DFT results

[MoO₃(C₆H₅O)(OH)]2− in water, trigonal bipyramidal, singlet, ligand bound by 1 phenolic O; ligand, in any protonation state: phenolate; ωB97M-V/SMD//B3LYP-D4 with no outer waters; intrinsic atomic orbital (IAO) charge of the Mo atom: 1.85 e; intrinsic atomic orbital charge on the phenolate ligand: -0.70 e; avg. O(oxo) IAO charge: -0.86 e; partial charge on the hydroxide ligand from intrinsic atomic orbital analysis: -0.58 e; q_IAO(most positive H): 0.378 e
fcc Rh(100) with a F coverage of 7.8 atoms/nm², randomly deposited and annealed, arithmetic mean, n = 2 samples, simulation cell 116 Å² in area; LAK + Boltzmann transport (remark: the same calculation in r2SCAN missed its lab check); drift-momentum loss fraction 1 − p on electron scattering (specular = 0): 0.884; Δρ·d per surface, thick-film limit: 5.83 μΩ cm nm
hexagonal La₃ZrSb₅ (P6₃/mcm), r2SCAN lattice parameters and atomic positions; PBEsol (remark: without dispersion, so weakly bound layers or chains may lie too far apart); resistivity–mean free path product for transport along a, constant-λ approximation: 60.4 ×10⁻¹⁶ Ω m²; c-axis ρ₀λ figure of merit in the constant-mean-free-path approximation: 18.7 ×10⁻¹⁶ Ω m²; ρλ product (constant mean free path, from the direction-averaged conductivity): 34.6 ×10⁻¹⁶ Ω m²
free-standing single layer of GaS with one S atom missing; r²SCAN+rVV10 (remark: such values missed their lab check); (-/0) CTL above the VBM: 2.29 eV; (-/0) CTL below the CBM: 0.52 eV; defect level ε(0/-1) with respect to the vacuum level: -4.21 eV; (2-/-) CTL above the VBM: 3.10 eV; (2-/-) CTL below the CBM: -0.30 eV; defect level ε(-1/-2) with respect to the vacuum level: -3.39 eV
bare TiN(100) slab, reaction Ru(chd)(CO)3 → C9H7O3Ru* + H* (by C-H scission, with the H going to the surface's N; Ru(chd)(CO)3 = tricarbonyl(1,3-cyclohexadiene)ruthenium), 10 Pa gas pressure, 1.16 nm² cell; transition-state theory on rev-vdW-DF2//r²SCAN+rVV10 (remark: this method missed its lab check on sticking probabilities; the product can fall back, so it assumes a further step that takes 1 s; with estimated vibrations); lg(r_net / s⁻¹) per site, competing pathways excluded, T = 150 °C: -15.0; lg(r_net / s⁻¹) per site, competing pathways excluded, T = 250 °C: -15.1; lg(r_net / s⁻¹) per site, competing pathways excluded, T = 350 °C: -15.1; lg(r_net / s⁻¹) per site, competing pathways excluded, T = 450 °C: -15.1
a-InGaZnO₄ model prepared by cooling at 270 K/ps, O atom (neighbours Ga at 1.82 Å (which has 3 O), Ga at 1.95 Å (5 O), In at 2.12 Å (5 O); 2.63 Å from the defect) at an O vacancy holding two H (charge 0; as two H on metals; the missing O was bonded to 2 Ga and 1 Zn; nearest metals Zn at 1.8 Å, Ga at 2.0 Å, Ga at 2.2 Å, In at 3.6 Å and Zn at 3.7 Å); HSE06 on r²SCAN geometries (remark: such values missed their lab check; a learned potential made the glass; includes a lasting rearrangement of the glass); electric quadrupole coupling constant C_Q of the O-17 nucleus: 4.09 MHz; electric field gradient asymmetry parameter: 0.62
oxygen vacancy with incorporated nitrogen near the interface between amorphous HfO₂ and the amorphous In₂O₃ beneath it, 0.0 angstroms inside the HfO₂ (amorphous) from interface 1; HSE06 (remark: one site in one model; a lower structure may be missing; includes a wider rearrangement of the stack; not checked against measurements); E_b(N) at constant q = +2 (vs. free N atom, E_b > 0 means bound): 2.32 eV; nitrogen binding energy (positive when bound, relative to the free atom) for E_F at the top of the valence band of amorphous In₂O₃: 5.74 eV; energy released on binding a free N atom, with the Fermi level at mid-gap of amorphous In₂O₃: 3.71 eV
cubic MgO (Fm3̄m), shear plane (110), shear direction [11̄0], remaining stresses zero; RPBE (remark: past the first instability in r2SCAN); true (Cauchy) shear stress when sheared by 17.5%: 10.4 GPa; true (Cauchy) shear stress when sheared by 21%: 11.1 GPa; true (Cauchy) shear stress when sheared by 24.5%: 11.4 GPa; true (Cauchy) shear stress when sheared by 28%: 11.3 GPa; true (Cauchy) shear stress when sheared by 31.5%: 10.9 GPa